Calculated properties

C₁₃H₇F₄N (space group P2₁) by r²SCAN+rVV10 shifted to the HSE06 gap → n (E ∥ b, λ = 589 nm) 1.57, refractive index (589 nm, nearly ⊥ bc plane) 1.87, n(589 nm) at 3° from c 2.30
RuSbAs (space group Pmn2₁) by r²SCAN shifted to the HSE06 gap → na(589 nm) 4.50, n (E ∥ b, λ = 589 nm) 4.94, refractive index at 589 nm for light polarized along c 4.88
C₉H₁₂N₄S₂ (space group Fdd2) by r²SCAN+rVV10 shifted to the HSE06 gap → na(589 nm) 2.09, n (E ∥ b, λ = 589 nm) 1.81, refractive index at 589 nm for light polarized along c 1.75
Ge2TeS2 (space group Cc) by r²SCAN+rVV10 shifted to the HSE06 gap → n(589 nm) at 63° from c 2.66, RI at 589 nm (vibration direction 18° from a) 3.02, n (E ∥ b, λ = 589 nm) 3.40
CaFeOSe (space group Pnma) by r²SCAN shifted to the HSE06 gap → na(589 nm) 2.26, n (E ∥ b, λ = 589 nm) 2.37, refractive index at 589 nm for light polarized along c 2.22
C₂₁H₁₆O (space group P1̄) by r²SCAN+rVV10 shifted to the HSE06 gap → n (λ = 589 nm, E at 26° to b) 1.65, n(589 nm) at 7° from c 2.02, RI at 589 nm (vibration direction 32° from a) 2.22
C₁₈H₂₂N₄O₆ (space group P1̄) by r²SCAN+rVV10 shifted to the HSE06 gap → n (λ = 589 nm, E at 52° to b) 1.50, RI at 589 nm (vibration direction 30° from a) 1.80, n(589 nm) at 37° from c 1.85
Mg₆CoMnO₈ (space group P4/mmm) by r²SCAN+U shifted to the HSE06 gap → index of refraction at 589 nm for light polarized perpendicular to the c-axis 1.82, refractive index at 589 nm for light polarized along c 1.84
AcBeH₅ (space group R3̄c) by r²SCAN shifted to the HSE06 gap → index of refraction at 589 nm for light polarized perpendicular to the c-axis 2.33, refractive index at 589 nm for light polarized along c 2.47
CsTlPbF₄ (space group I4mm) by r²SCAN shifted to the HSE06 gap + SOC → index of refraction at 589 nm for light polarized perpendicular to the c-axis 1.79, refractive index at 589 nm for light polarized along c 1.81
Na₄Sc₃TcO₈ (space group R3̄m) by r²SCAN shifted to the HSE06 gap → index of refraction at 589 nm for light polarized perpendicular to the c-axis 2.65, refractive index at 589 nm for light polarized along c 1.95
VSe₄ (space group C2/c) by r²SCAN+rVV10 shifted to the HSE06 gap → n (E ∥ b, λ = 589 nm) 3.46, n(589 nm) at 25° from c 3.48, RI at 589 nm (vibration direction 45° from a) 3.64
GdZnAsO (space group P4/nmm) by r²SCAN shifted to the HSE06 gap → index of refraction at 589 nm for light polarized perpendicular to the c-axis 3.46, refractive index at 589 nm for light polarized along c 3.16
Ni(BF₄)₂ (space group C2/c) by r²SCAN+U+rVV10 shifted to the HSE06 gap → refractive index (589 nm, nearly ⊥ bc plane) 1.38, n (E ∥ b, λ = 589 nm) 1.40, n(589 nm) at 7° from c 1.41
C₄H₈O₂S₂ (space group P2₁/c) by r²SCAN+rVV10 shifted to the HSE06 gap → n (E ∥ b, λ = 589 nm) 1.69, RI at 589 nm (vibration direction 44° from a) 1.71, n(589 nm) at 15° from c 1.79
Tl5NpS5 (space group P-1) by r²SCAN+rVV10 shifted to the HSE06 gap → refractive index (589 nm, nearly ⊥ bc plane) 3.41, n (λ = 589 nm, E at 8° to b) 3.50, RI at 589 nm (close to the ab-plane normal) 3.98
Zr₃Br₂Cl₄ (space group P3m1) by r²SCAN+rVV10 shifted to the HSE06 gap → index of refraction at 589 nm for light polarized perpendicular to the c-axis 5.11, refractive index at 589 nm for light polarized along c 2.42
AgIrTe₂ (space group R3̄m) by r²SCAN+rVV10 shifted to the HSE06 gap → index of refraction at 589 nm for light polarized perpendicular to the c-axis 4.10, refractive index at 589 nm for light polarized along c 3.76
BaGe7P12 (space group R-3) by r²SCAN shifted to the HSE06 gap → index of refraction at 589 nm for light polarized perpendicular to the c-axis 4.20, refractive index at 589 nm for light polarized along c 3.79
CeAgF₅ (space group C2/c) by r²SCAN shifted to the HSE06 gap → refractive index at 589 nm for light polarized along c 1.59, n (E ∥ b, λ = 589 nm) 1.81, refractive index at 589 nm normal to the bc plane 2.12
Cd5MnBr12 (space group C2/m) by r²SCAN+U+rVV10 shifted to the HSE06 gap → refractive index at 589 nm normal to the ab plane 2.02, na(589 nm) 2.05, n (E ∥ b, λ = 589 nm) 2.05
CuGa₅Te₈ (space group P4̄2m) by r²SCAN+rVV10 shifted to the HSE06 gap → index of refraction at 589 nm for light polarized perpendicular to the c-axis 3.42, refractive index at 589 nm for light polarized along c 3.97
Na₂DyYS₄ (space group P2/m) by r²SCAN shifted to the HSE06 gap → refractive index at 589 nm normal to the ab plane 2.22, na(589 nm) 2.36, n (E ∥ b, λ = 589 nm) 2.36
Nb3SIBr6 (space group P3m1) by r²SCAN+rVV10 shifted to the HSE06 gap → index of refraction at 589 nm for light polarized perpendicular to the c-axis 2.42, refractive index at 589 nm for light polarized along c 3.69